1. L12 Mn₃Sb(111) slab, 4.3-Å-thick slab: r²SCAN+rVV10 surface energy per unit area 1.11 J/m²
2. hexagonal TiNi₂(101̄0) slab [P6₃/mmc], 4.1-Å-thick slab: r2SCAN surface energy per unit area 2.32 J/m²
3. tetragonal U₂Pd₂In(100) slab [P4/mbm], 7.5-Å-thick slab: PBEsol surface energy per unit area 1.52 J/m²
4. Fe2Co2PtNi [P-3m1], (10-10) surface, 10.5 Å film: WC (remark: doubtful: it includes the strain energy of another functional's geometry) surface energy per unit area 2.44 J/m²
5. tetragonal NaLiTe(100) slab [P4/nmm], 9.0-Å-thick slab: r2SCAN surface energy per unit area 0.42 J/m²
6. Pt7ZnSi2 [I4/mmm], (100) surface, 7.9 Å film: r2SCAN surface energy per unit area 1.87 J/m²
7. rhombohedral CoCu(112̄0) slab [R3̄m], 5.0-Å-thick slab: HSE06 (remark: doubtful: it includes the strain energy of another functional's geometry) surface energy per unit area 1.62 J/m²
8. tetragonal Nb₂Cu(101) slab [I4/mcm], 5.7-Å-thick slab: PBEsol surface energy per unit area 2.49 J/m²
9. YGeS [P4/nmm], (101) surface, 17.2 Å film: PET-OMat-S (machine-learned potential) surface energy per unit area 0.81 J/m²
10. orthorhombic Ta₃Nb₂Fe(010) slab [Cmmm], 13.5-Å-thick slab: HSEsol (remark: doubtful: it includes the strain energy of another functional's geometry) surface energy per unit area 2.67 J/m²
11. Y5Sc4Rh4 [I4/m], (101) surface, 7.8 Å film: PBEsol surface energy per unit area 1.10 J/m²
12. tetragonal Zr₂WSi₂(100) slab [P4/mbm], 6.7-Å-thick slab: r2SCAN surface energy per unit area 2.66 J/m²
13. ZrTi2VN4 [R-3m], (11-20) surface, 7.5 Å film: HSE06 (remark: doubtful: it includes the strain energy of another functional's geometry) surface energy per unit area 2.54 J/m²
14. monoclinic Ca₂PtAs₂(001) slab [C2/m], 9.6-Å-thick slab: r2SCAN surface energy per unit area 0.59 J/m²
15. Rb2AgTaS4 [Fddd], (010) surface, 13.5 Å film: LDA (remark: doubtful: it includes the strain energy of another functional's geometry) surface energy per unit area 0.26 J/m²
16. Ba2SeTe [R-3m], (11-20) surface, 19.0 Å film: PBEsol surface energy per unit area 0.59 J/m²
17. orthorhombic InGaNAs(110) slab [Pmc2₁], 16.4-Å-thick slab: PET-OMAD-S (machine-learned potential) surface energy per unit area 0.65 J/m²
18. rhombohedral Mg₂YPd₄Al(101̄0) slab [R3̄m], 5.2-Å-thick slab: PBEsol surface energy per unit area 1.36 J/m²
19. orthorhombic V₃B₃C(001) slab [Cmcm], 5.9-Å-thick slab: r2SCAN surface energy per unit area 3.62 J/m²
20. monoclinic Rb₂MoO₂S₂(001) slab [C2/c], 12.7-Å-thick slab: r2SCAN surface energy per unit area 0.16 J/m²
21. Pt5Al [C2/m], (100) surface, 11.5 Å film: PBEsol surface energy per unit area 1.89 J/m²
22. monoclinic TlInF₃(110) slab [C2/m], 12.5-Å-thick slab: r2SCAN surface energy per unit area 0.25 J/m²
23. orthorhombic Cs₂RbMnO₄(100) slab [Imm2], 15.7-Å-thick slab: GAM (remark: doubtful: it includes the strain energy of another functional's geometry) surface energy per unit area 0.33 J/m²
24. orthorhombic In₄GaP₄As(010) slab [Imm2], 8.2-Å-thick slab: AM05 (remark: doubtful: it includes the strain energy of another functional's geometry) surface energy per unit area 0.60 J/m²